Computed values

| crystal | space group | case | functional | remark | result |
|---|---|---|---|---|---|
| Ag₈Cu(0001) | P3̄1m | thickness t = 20.8 Å | HSE03 | - | density of states within about 0.2 eV of the Fermi level 0.247 states/eV per atom |
| Pd2AuIn2 | P4/mbm | (100) surface, 7.4 Å film | WC | - | theoretical band gap 0.00 eV |
| Cs₂Ca₂PAs | P4mm | neutral cesium vacancy defect (VCs) (next to 2 As, 4 Ca, 4 Cs and 4 P), periodic cell with 48 atoms | r2SCAN+D4 | - | net spin moment of the cell 1 μB; largest spin moment on one atom 0.061 μB |
| La₂Ni(110) | C2/m | thickness t = 10.5 Å | PBEsol | - | surface energy 0.98 J/m² |
| YCu6O8 | Fm-3m | N substituting for O, 1 in 32 | PBEsol | - | density of states within about 0.4 eV of the Fermi level 0.458 states/eV per atom |
| Sr₃RhN₃ | P6₃/m | cobalt substitutional on rhodium (CoRh), 1 of 4 replaced | LDA | - | density of states within about 0.4 eV of the Fermi level 0.683 states/eV per atom; spin polarisation near the Fermi level -5.94 %; net spin moment of the cell 2.14 μB; largest spin moment on one atom 0.884 μB |
| NiSn₄ | Ccce | - | BEEF-vdW | - | theoretical band gap 0.00 eV |
| AuCu₂In₄(100) | C2/m | thickness t = 3.6 Å | HISS | - | density of states within about 0.2 eV of the Fermi level 0.449 states/eV per atom |
| Co₂Pd₃Ni₂(112̄0) | R3m | thickness t = 3.9 Å | PBEsol | - | mean distance to the nearest neighbour 2.395 Å; distance between the film's outermost nuclei 2.730 Å; shortest distance between two atoms 2.174 Å |
| Mg₂SeI₂ | - | nanosheet | r2SCAN+rVV10 | - | electron affinity 3.26 eV |
| MnFe2B | I-4 | (110) surface, 11.8 Å film | HSE06 | doubtful: it includes the strain energy of another functional's geometry | surface energy 1.60 J/m² |
| NbNi₄(001) | Imma | thickness t = 6.1 Å | HSE12 | - | theoretical band gap 0.00 eV |
| AuNiBi2 | P-3m1 | (10-10) surface, 11.3 Å film | PBEsol | - | density of states within about 0.2 eV of the Fermi level 0.494 states/eV per atom |
| Gd₂AgZn(110) | P4/mmm | thickness t = 10.1 Å | HSE06 | - | theoretical band gap 0.00 eV |
| Ag₄Zn₅ | I4/mmm | gold substitutional on zinc (AuZn) (next to 4 Ag and 8 Zn), 1 of 15 replaced | r2SCAN | - | substitution energy -0.23 eV |
| ZnGaBi(110) | F4̄3m | thickness t = 13.9 Å | HISS+SOC | doubtful | work function 4.02 eV |
| Ag₄Cu₅ | - | (001) surface slab, film thickness ~12 Å, {531}-oriented with respect to the parent cubic axes, Rh in place of the outermost Ag | r2SCAN | - | density of states within about 0.2 eV of the Fermi level 0.461 states/eV per atom |
| Ta₃W₂Mo₄ | P3̄m1 | neutral tungsten vacancy defect (VW), periodic cell with 36 atoms | PBEsol | - | density of states within about 0.4 eV of the Fermi level 0.644 states/eV per atom |
| Rb4KF5 | Immm | neutral F vacancy (site 2 of 3), 30-atom cell, from the pure elements | PBEsol | - | formation energy 6.07 eV |
| GaAlAsSb(112̄0) | R3m | thickness t = 6.3 Å | LDA | doubtful: it includes the strain energy of another functional's geometry | surface energy 0.75 J/m² |
| A15 Mo₃Sn | - | hafnium substitutional on molybdenum (HfMo), 1 of 24 replaced | r2SCAN | - | density of states within about 0.4 eV of the Fermi level 0.536 states/eV per atom |
| Y₃Pd₃Ag₂(101̄1) | P6₃/mcm | thickness t = 6.6 Å | HSE06 | - | density of states within about 0.2 eV of the Fermi level 0.492 states/eV per atom |
| GaAl2N2As | P3m1 | Hg substituting for Al (site 3 of 4), 1 in 16 | LDA | - | density of states within about 0.4 eV of the Fermi level 0.086 states/eV per atom |
| Sn₂GeSi₉ | P1 | phosphorus substitutional on tin (PSn) (next to 2 Ge and 2 Si), 1 of 4 replaced | PBEsol | doubtful | substitution energy -0.13 eV |